At the r2SCAN with a full core hole level, an O atom (neighbours In at 2.08 Å (which has 5 O), In at 2.19 Å (5 O), In at 2.21 Å (5 O), In at 2.27 Å (5 O)) in a-InGaZnO (In:Ga:Zn = 10:1:1) (melt-quench model no. 1, without defects, 1 eV smearing, energy calibration from the experimental ZnO peak position) (remark: not checked against measurements; a learned potential made the glass) shows an O K-edge absorption cross section at the 1st of 2 peaks of 1.04 Mb and an oxygen K-edge photoabsorption cross section at peak 2 of 2 of 0.86 Mb.

At the rev-vdW-DF2 level, the H-transfer step from adsorbed CH3CNHCH3 to the Ru(0001) surface, CH3CNHCH3* → CH3CNHCH2* + H* (remark: this method missed its lab check) shows a transition-state energy relative to the adsorbed reactant of 0.76 eV.

At the r2SCAN+rVV10 level, initially bare AlN(10-10) after substitution of 3.2 N per nm², each by 3 F (in-plane supercell area: 0.93 nm2) shows a mean QTAIM (Bader) atomic charge in the starting surface, surface Al subsequently bonded to 1 added F of 2.47 e, a Q_Bader (mean, after modification) of surface Al bonded to 1 added F of 2.53 e, an average initial length of the Al–N back bonds left unbroken by the modification, for surface Al atoms that bond to 1 added F of 1.861 angstrom and a dbb(Al–N), mean over intact back bonds, after modification, surface Al bonded to 1 added F of 1.891 angstrom.

At the DFT-HSE06 level, H interstitial close to the Si(001)/Si4O5N2 interface (0.9 Å into Si, measured from interface 1, 1 N bonds (q = +1), 1 Si bonds (q = -1)) (remark: one site in one model; a metastable level; a lower state of another sort isn't counted; this method missed its lab check) shows a defect level (0/-1) above EV of silicon of 0.35 eV, a distance of the (0/-1) trap level below EC of Si of 0.78 eV, a thermodynamic transition level ε(0/-1) relative to the valence band maximum of amorphous Si4O5N2 of 2.84 eV and a depth of the (0/-1) defect level below the conduction band edge of amorphous Si4O5N2 of 3.16 eV.

At the r2SCAN+rVV10 level, wurtzite Al0.83Sc0.17N with 8.33% Gd on the cation sublattice (stress-free, one Al36Sc8Gd4N48 SQS, homogeneous ferroelectric reversal along the path through the layered-hexagonal nonpolar reference) (remark: this method missed its lab check; real films switch at far lower fields) shows an intrinsic Ec from the steepest slope of the path (forward) of 21.2 MV/cm and an intrinsic Ec from the steepest slope of the path (backward) of 21.3 MV/cm.

According to rev-vdW-DF2//r2SCAN+rVV10, the reaction La* + 3 F* + H(Me2amd)(g) → La vacancy + LaF2(Me2amd)(g) + HF(g) (Me2amd = N,N'-dimethylacetamidinate) at a top La atom (originally bonded to 9 F) on LaF3(0001) (1.33 nm² cell) (remark: r2SCAN+rVV10 missed its lab check on which materials etch) has an energy of the overall reaction per atom removed of 5.73 eV.

According to transition-state theory on r2SCAN+rVV10, the reaction O-TaCl4* + H2O → O-TaCl3(OH)* + HCl (co-reactant's ligand exchange; following O-H* + TaCl5 → O-TaCl4* + HCl; the grafted Ta is bonded to one O and one OH of the surface) on amorphous InGaZnO4 with 6.9 OH groups per square nanometer (1.16 nm² simulation cell) (remark: this method missed its lab check on barriers; a higher saddle may lie on the way; one patch of a glass that a learned potential made; other bonds change too) has a log10 of the rate constant in s⁻¹ from the adsorbed state at 100 °C of -3.5, a log10 of the rate constant in s⁻¹ from the adsorbed state at 200 °C of 0.3, a log10 of the rate constant in s⁻¹ from the adsorbed state at 300 °C of 2.8 and a log10 of the rate constant in s⁻¹ from the adsorbed state at 400 °C of 4.5.

According to r2SCAN+rVV10, w-Al0.67Sc0.33N with 18.8% Ti and 6.25% compensating vacancies on the cation sublattice (fully relaxed Al20Sc16Ti9N48 supercell, one special quasi-random structure) (remark: this method missed its lab check) has an electromechanical coupling factor kt² of 44.3 %.

According to ωB97X-D3(BJ), the product complex of the gas-phase ligand exchange B(CH3)3 + AlH3 → BH(CH3)2 + AlH2(CH3) (singlet) has an Al–C distance (bond formed in the reaction) of 1.94 angstrom and a MBO(Al–C) for the bond formed during the reaction of 1.12.

According to HSE06 on r2SCAN geometries (VASP), substitutional Te on the As site at the (111) extrinsic stacking fault in GaAs (space group F-43m, #216) (+1 charge state, referenced to the corresponding bulk site on the energetically favored side of the polar fault) (remark: not checked against measurements; uncertain by about 0.005 eV from the potential step across the fault) has a site energy at 1.2 Å from the fault center toward the cation face (cubic stacking) of -0.014 eV and an E_site (hexagonal stacking, 2.0 Å from the fault midplane toward the anion face) of -0.030 eV.

According to rev-vdW-DF2, the H-transfer step from adsorbed Mo(CH2CHCHCH2)3 to the Mo(110) surface, Mo(CH2CHCHCH2)3* → Mo(CH2CHCHCH2)2(CH2CHCCH2)* + H* (remark: this method puts whole depositions too far uphill) has a reaction energy for separately adsorbed reactants and products of -0.61 eV.

According to r2SCAN+rVV10, a loss peak (mostly the Si-H stretch of SiH2 bonded to two Ge; the lower in wavenumber of 2 such) in the infrared difference spectrum (after less before, reacting groups only, field normal to the surface, 20 cm-1 line width) of the step H* + H* → H2(g) (with both atoms from the first of two neighbouring top atoms that aren't dimerised (SiH-H and SiH-H); each site atom also has an outer H) on H-covered Ge(001)-2×1, with its top layer of Si (slab model with a cell area of 2.6 nm²) (remark: the product may have lower forms) has a harmonic vibrational frequency of 2150 1/cm.